Computed values

compound, case, method, remark, infrared band strength per cell for out-of-plane polarisation [km/mol]
"SiO2 (amorphous, surface OH: 4.1 nm⁻²)", "band of the Si-O stretch of OH bonded to Si (the lower in wavenumber of 2 such; 2 modes per cell) at the reacting site after the step O-H* + Si(nPr)(OMe)3 → O-Si(OMe)3* + C3H8, 1.5 nm² cell", r2SCAN+rVV10, "not checked against measurements; one small patch, and a learned potential made the glass; the product may have lower forms", 66